Computed values

- R-3m LiPb(11-20) on Fm-3m CaO(100): r2SCAN+rVV10 shortest distance across the interface 1.92 Å, interface dipole Δ 2.38 eV
- FeCo(110) on CdF₂(110): r2SCAN+rVV10 shortest distance across the interface 2.10 Å, interface dipole Δ 1.12 eV
- HfB₂(10-11) on AlP(110): r2SCAN+rVV10 shortest distance across the interface 1.97 Å, interface dipole Δ -0.209 eV
- ZnSnP₂(100) on ZnGa₂O₄(100): r2SCAN+rVV10 shortest distance across the interface 1.90 Å